First-principles data

β-GaSe (space group P6₃/mmc, No. 194), Sb_Se defect by r2SCAN+rVV10 with HSE06 band edges → number of unpaired electrons (q = 0) 1, number of unpaired electrons (q = -1) 0.00
SrCaNF (space group R3m, No. 160), Vac_N defect by r2SCAN with HSE06 band edges (remark: further charges may be stable) → number of unpaired electrons (q = +3) 0.00, number of unpaired electrons (q = +2) 1, number of unpaired electrons (q = +1) 0.00
AlTaO₄ (space group C2/m, No. 12), Vac_Ta defect by r2SCAN with HSE06 band edges → number of unpaired electrons (q = +2) 1, number of unpaired electrons (q = +1) 0.00, number of unpaired electrons (q = 0) 1, number of unpaired electrons (q = -1) 2, number of unpaired electrons (q = -2) 1, number of unpaired electrons (q = -3) 0.00
Mg₄Sb₂O₉ (space group P3̄c1, No. 165), Oᵢ defect by r2SCAN with HSE06 band edges → number of unpaired electrons (q = +2) 2, number of unpaired electrons (q = +1) 1, number of unpaired electrons (q = 0) 0.00, number of unpaired electrons (q = -2) 0.00
TiSi2O6 (space group C2/c), F on O's site, site 8f at 0.14 0.24 0.22 by r2SCAN with HSE06 band edges (remark: further charges may be stable) → number of unpaired electrons (q = +1) 0.00, number of unpaired electrons (q = 0) 1
SrCu₂O₄ (space group I4₁/a, No. 88), Vac_O defect by r2SCAN with HSE06 band edges (remark: further charges may be stable) → number of unpaired electrons (q = +2) 0.00, number of unpaired electrons (q = +1) 1, number of unpaired electrons (q = 0) 2
ordered Hf₀.₈₇₅Zr₀.₁₂₅O₂ (space group P1̄, No. 2), Al_Zr defect by r2SCAN with HSE06 band edges → number of unpaired electrons (q = +1) 0.00, number of unpaired electrons (q = 0) 1, number of unpaired electrons (q = -1) 0.00
Cu₂HfTe₃ (space group C2/m, No. 12), Nb_Hf defect by r2SCAN with HSE06 band edges → number of unpaired electrons (q = +1) 0.00, number of unpaired electrons (q = 0) 1
Nb₂NiRuSn₂ (space group I4̄2d, No. 122), N_Sn defect by r2SCAN with HSE06 band edges (remark: further charges may be stable) → number of unpaired electrons (q = +1) 0.00, number of unpaired electrons (q = 0) 1
2H-MoS₂, Si_Mo defect by r2SCAN+rVV10 with HSE06 band edges → number of unpaired electrons (q = -1) 1, number of unpaired electrons (q = -2) 0.00
Al₁₁O₁₅N (space group P1, No. 1), N_Al defect, Wyckoff position 1a (0.52, 0.24, 0.86) by r2SCAN with HSE06 band edges (remark: further charges may be stable) → number of unpaired electrons (q = -4) 0.00
tetragonal zircon BiVO₄ (space group I4₁/amd, No. 141), Hᵢ defect by r2SCAN with HSE06 band edges (remark: further charges may be stable) → number of unpaired electrons (q = +1) 0.00, number of unpaired electrons (q = 0) 1